Calculated properties

Crystal & Space group & System & Method & Remark & Result \\
\hline
CdHgOSe & #29 & - & r²SCAN with spin–orbit coupling & The undoped crystal's own electrons and holes change the coefficient by 10 μV/K or more up to 10²⁰ per cm³ at 300 K, up to 10²¹ at 600 K and up to 10²¹ at 900 K, and the second set's often at heavier doping and lower temperature too. Those values, of which some even have their sign reversed, hang on the overlap, and on giving electrons and holes the same relaxation time. r2SCAN can close a real gap. HSE06 gives these bands a gap of 0.16 eV & intrinsic conductivity normalised by the relaxation time τ at room temperature 2.3 ×10¹⁸ per Ω m s; intrinsic conductivity normalised by the relaxation time τ at 600 K 4.2 ×10¹⁸ per Ω m s; intrinsic conductivity normalised by the relaxation time τ at 900 K 6.6 ×10¹⁸ per Ω m s \\
NiMgF₄ & #109 & - & r²SCAN+U and HSE06 & - & maximum thickness-shear-mode (TSM) coupling coefficient k² 0.0 %; maximum e31,f of a clamped film 0.01 C/m²; energy harvesting figure of merit in the optimum orientation 0 GPa \\
Pt₃MgO₆ & #65 & holes in the valence band & HSE06 with spin–orbit coupling & - & peak τ-scaled power factor σS²/τ at room temperature 42 ×10¹⁰ W/(m K² s); peak τ-scaled power factor σS²/τ at 600 K 59 ×10¹⁰ W/(m K² s); peak τ-scaled power factor σS²/τ at 900 K 70 ×10¹⁰ W/(m K² s) \\
Ba2La2NiTe2O12 & R-3 & - & r²SCAN+U & - & square root of the c-axis mean-square displacement (MSD) of Te at 298 K 0.062 Å; Te RMS displacement ⊥ c at 298 K 0.055 Å; square root of the c-axis mean-square displacement (MSD) of O at 298 K 0.094 Å; O RMS displacement ⊥ c at 298 K 0.088 Å \\
Zn2GaCr3Te8 & R-3m & at 600 K & r²SCAN+rVV10 & - & third- to second-order force ratio F3/F2 in percent at classical thermal displacements 26; 4ph percentage of the scattering rate of heat-carrying modes 12; Wigner coherence term as a percentage of total κL 6 \\
Sr3BiAlO6 & P21/c & at 300 K & r2SCAN meta-GGA & - & 50% thermal conductivity accumulation frequency 51 1/cm; 90% thermal conductivity accumulation frequency 415 1/cm \\
BiHf₄AsP₂ & #187 & - & PBEsol with spin–orbit coupling & - & intraband plasma frequency Ωp 2.1 eV; ⟨v_F²⟩^(1/2) 0.38 ×10⁶ m/s; N(EF) for both spins 0.23 per eV per atom; EPC constant λ 0.16; transport electron-phonon coupling constant 0.17; energy below which phonons contribute 50% of the transport coupling constant λtr 14 meV \\
TeO₂ (tellurium dioxide) & #2 & for T = 300 K & r²SCAN+rVV10 & - & phonon frequency at 50% of cumulative κ_lat (grain size 100 nm) 42 1/cm; phonon frequency at 90% of cumulative κ_lat (grain size 100 nm) 216 1/cm \\
HfTe₅ (hafnium pentatelluride) & #63 & holes in the valence band & HSE06 with spin–orbit coupling & - & peak τ-scaled power factor σS²/τ at room temperature 12 ×10¹⁰ W/(m K² s); peak τ-scaled power factor σS²/τ at 600 K 29 ×10¹⁰ W/(m K² s); peak τ-scaled power factor σS²/τ at 900 K 47 ×10¹⁰ W/(m K² s) \\
In₄HgAs₄Se & #160 & electrons as charge carriers & r²SCAN with spin–orbit coupling & The undoped crystal's own electrons and holes change the coefficient by 10 μV/K or more up to 10¹⁸ per cm³ at 600 K and up to 10¹⁹ at 900 K, and the second set's often at heavier doping and lower temperature too. Those values hang on the gap, and on giving electrons and holes the same relaxation time. r2SCAN usually makes a gap too narrow. HSE06 gives these bands a gap of 0.21 eV & absolute Seebeck coefficient S(T = 300 K) at doping level N = 1e+18 cm⁻³ -80 uV/K; absolute Seebeck coefficient S(T = 300 K) at doping level N = 1e+19 cm⁻³ -35 uV/K \\
Ge2TeSe & R-3m & - & r²SCAN with spin–orbit coupling & The undoped crystal's own electrons and holes change the coefficient by 10 μV/K or more up to 10¹⁸ per cm³ at 600 K and up to 10¹⁹ at 900 K, and the second set's often at heavier doping and lower temperature too. Those values hang on the gap, and on giving electrons and holes the same relaxation time. r2SCAN usually makes a gap too narrow. HSE06 gives these bands a gap of 0.44 eV & thermoelectric power of the undoped crystal at room temperature 188 uV/K; thermoelectric power of the undoped crystal at 600 K 92 uV/K; thermoelectric power of the undoped crystal at 900 K 45 uV/K \\
vysotskite (palladium sulfide) & #84 & holes in the valence band & r²SCAN with spin–orbit coupling & The undoped crystal's own electrons and holes change the coefficient by 10 μV/K or more up to 10¹⁹ per cm³ at 300 K, up to 10²⁰ at 600 K and up to 10²¹ at 900 K, and the second set's often at heavier doping and lower temperature too. Those values, of which some even have their sign reversed, hang on the gap, and on giving electrons and holes the same relaxation time. r2SCAN usually makes a gap too narrow. HSE06 gives these bands a gap of 0.87 eV & peak τ-scaled power factor σS²/τ at room temperature 23 ×10¹⁰ W/(m K² s); peak τ-scaled power factor σS²/τ at 600 K 34 ×10¹⁰ W/(m K² s); peak τ-scaled power factor σS²/τ at 900 K 28 ×10¹⁰ W/(m K² s) \\
tetragonal YNbO4 & I41/a & O 1s core level & HSE06 hybrid DFT & - & binding energy with respect to the top of the valence band 526.42 eV \\
LaCa₂SbO₆ & #14 & holes in the valence band & HSE06 with spin–orbit coupling & - & absolute Seebeck coefficient S(T = 300 K) at doping level N = 1e+18 cm⁻³ 634 uV/K; absolute Seebeck coefficient S(T = 300 K) at doping level N = 1e+19 cm⁻³ 437 uV/K; absolute Seebeck coefficient S(T = 300 K) at doping level N = 1e+20 cm⁻³ 254 uV/K; absolute Seebeck coefficient S(T = 300 K) at doping level N = 1e+21 cm⁻³ 115 uV/K \\
MgZnGeO4 & P4122 & at 600 K & r2SCAN meta-GGA & - & 50% thermal conductivity accumulation frequency 74 1/cm; 90% thermal conductivity accumulation frequency 140 1/cm \\
Al₃BC & #194 & - & r2SCAN meta-GGA & - & formation enthalpy -0.19 eV/atom \\